crystal; symmetry; system; theory; remark; result
the reaction AlH3(N(CH3)3)* → AlH3* + N(CH3)3* on Al-terminated θ-CuAl2(001) precovered with 0.5 iPr-amd per nm²; -; 1.83 nm² cell, iPr-amd: N,N'-diisopropylacetamidinate; rev-vdW-DF2; "this method missed its lab check on clean surfaces' barriers; only an estimate, as no saddle converged; the clean surface's cell may differ in width"; difference in gas-referenced transition-state energy between the covered and clean surfaces (covered − clean) 0.01 eV
reaction CHCHCCHO* + O* → CHCHCCO* + OH* on the Ir(100) surface; -; -; r²SCAN+rVV10//rev-vdW-DF2; not checked against measurements; reaction energy for separately adsorbed reactants and products 0.15 eV
hexagonal La2O3(0001) with 5.8 HBr nm⁻² adsorbed on the initially clean surface; -; periodic surface cell, 1.20 nm² in area; r²SCAN+rVV10; a rebuilt layer, which a real surface needn't reach; "mean Bader charge of added H bonded to 1 O 0.58 e; average H–O bond length of added H bonded to 1 O 0.979 Å"
substitutional Pb on the Sn site in freestanding 1T-SnSe2 monolayer; -; -; r²SCAN+rVV10; "the carrier is lower when delocalised; such values missed their lab check"; "(+2/+1) defect level above the top of the valence band -0.28 eV; (+2/+1) defect level below the bottom of the conduction band 1.39 eV; defect level ε(+2/+1) with respect to the vacuum level -6.62 eV; (+1/0) defect level above the top of the valence band -0.49 eV; (+1/0) defect level below the bottom of the conduction band 1.60 eV; defect level ε(+1/0) with respect to the vacuum level -6.83 eV"
(Li, Al) co-doped layered hexagonal ZnO with 8.33% Li and 8.33% Al on the cation sites, layers held flat; -; stress-free, Zn40Li4Al4O48 SQS supercell, one configuration; r²SCAN+rVV10; -; "effective coordination of Zn atoms 4.4; average bond length l_av of Zn 2.019 Å; effective coordination of Li atoms 4.0; average bond length l_av of Li 1.999 Å; effective coordination of Al atoms 4.6; average bond length l_av of Al 1.855 Å"
the reaction MoO2Cl2* → MoOCl2* + O* on Mo(110) precovered with 7.1 CO per nm²; -; 1.12 nm² cell; RPBE//rev-vdW-DF2; "it may split as it lands; the top lies below the separated reactants or products"; intrinsic activation energy of the surface step, from the adsorbed reactant -0.02 eV
diamond cubic Si; Fd-3m; platinum on a lattice site complexed with a silicon interstitial, net spin moment: 1 μB for charge +1, 0 μB for charge 0; r2SCAN; "it has rearranged away from the named sites; one charge would lose its carrier to a band; depends on the cell's size; such values missed their lab check"; "Franck–Condon relaxation energy in charge state +1 after a vertical transition from charge state 0 0.02 eV; Huang–Rhys factor for lattice relaxation after the charge-state change 0 → +1, evaluated in charge state +1 0.79; energy of the effective phonon mode at charge +1, 1D configuration coordinate for the +1/0 transition 19 meV; Franck–Condon relaxation energy in charge state 0 after a vertical transition from charge state +1 0.03 eV; Huang–Rhys factor for lattice relaxation after the charge-state change +1 → 0, evaluated in charge state 0 1.2; energy of the effective phonon mode at charge 0, 1D configuration coordinate for the +1/0 transition 26 meV"
dissociation of adsorbed H2O into adsorbed OH and H on AlCl-precovered Al/Rh-terminated RhAl(110) (3.0 AlCl/nm²); -; slab area 1.01 × 10⁻¹⁴ cm² per cell; rev-vdW-DF2; "not checked against measurements; the search may have missed a lower arrangement of the layer"; reaction energy for separately adsorbed reactants and products -0.38 eV
2H-AlN; -; aluminum-site boron complexed with aluminum-site scandium, most stable configuration of each charge state; r2SCAN; not checked against measurements; "relaxation volume ΔV_rel of the -1 charge state, Fermi energy at the valence band edge -1.2 Å³; charge-state -1 relaxation volume, Fermi level pinned to the conduction band edge -8.0 Å³; rate of change of the formation energy with equibiaxial tensile strain in (001), charge -1, Fermi level at the top of the valence band -149 meV/%; lowest slope of formation energy vs. tensile strain among defect orientations, uniaxial stress along [100], charge -1, Fermi level at the valence band maximum -81 meV/%; upper limit over orientations of the formation energy vs. tensile strain slope, uniaxial stress along [100], charge -1, Fermi energy at the valence band edge -36 meV/%"
amorphous In-Ga-Zn oxide (In:Ga:Zn = 1:1:2); -; "Zn atom (with a share of the trapped electrons; neighbours O at 1.91, 1.95 and 2.02 Å; nearest metal In at 2.60 Å; 2.06 Å from the defect) at an O vacancy with one H 3.1 Å away (charge -1; as H on metal; the missing O was bonded to 2 Ga and 1 Zn; the metals nearest to the vacant site are In at 1.8 Å, Zn at 2.1 Å, Ga at 2.7 Å, In at 3.0 Å and Ga at 3.1 Å)"; LAK ΔSCF on r²SCAN geometries; "not checked against measurements; a learned potential made the glass; it may ionize in a larger cell; metals trap two of the electrons, and in HSE06 such forms are almost never as stable as charge +1; without the cell's charged background, about 0.2 eV higher per unit of positive charge"; Zn 2p XPS binding energy shift vs. the mean over Zn atoms in the defect-free film -0.44 eV
non-crystalline Ga-Zn oxide of metal composition Ga:Zn = 1:1; -; "Zn atom (neighbours O at 1.95, 1.99, 2.11 and 2.26 Å; nearest metal Ga at 3.04 Å; 3.37 Å from the defect) at an O vacancy (charge +2; the missing O was bonded to 2 Ga and 2 Zn; nearest metals Ga at 1.8 Å, Ga at 2.0 Å, Zn at 2.1 Å, Zn at 2.6 Å and Zn at 3.4 Å)"; r2SCAN; "not checked against measurements; a learned potential made the glass; without the cell's charged background, about 0.2 eV higher per unit of positive charge; with the core hole its sign may differ"; "Zn 1s binding energy shift in the initial-state approximation, relative to the Zn mean in the pristine film 0.82 eV; initial-state Zn 1s core-level binding energy shift relative to the same atom in the defect-free structure 0.51 eV"
the second transition state in the aqueous cleavage of the Si-O bond of Si(CH2SiH3)(OH)2-OSiH3 (a cluster model of a low-k film or a silane's monolayer) by water (helped by H3PO4); -; "3 further explicit waters, etchant at 1 mol/L, associative path; at this point: Si-O breaks and H transfer"; ωB97M-V/SMD//B3LYP-D4; -; "Wiberg bond index (WBI) for the Si-O bond to the departing group 0.34; IAO-derived charge of the silicon center 1.78 e; partial charge on the leaving oxygen from intrinsic atomic orbital analysis -0.84 e"